DFT results

[HSE06 ΔSCF on r2SCAN geometries] zinc oxide, Ga–Na defect pair (Ga_Zn–Na_Zn), charge 0, atom: Na with 4 O at 2.16 to 2.21 Å, part of the defect (remark: such values missed their lab check, which had only other elements): Na 1s binding energy minus that of sodium substituting for zinc in charge state -1 = 0.54 eV
[PBEsol ΔSCF on r2SCAN geometries] quartz (silica) (#154), B–Na defect pair (B_Si–Na_i), charge 0, atom: Na with 6 O at 2.14 to 2.54 Å and 1 B at 2.64 Å, part of the defect (remark: such values missed their lab check, which had only other elements): Na 1s core-level binding energy shift relative to interstitial Na in charge state +1 = -1.36 eV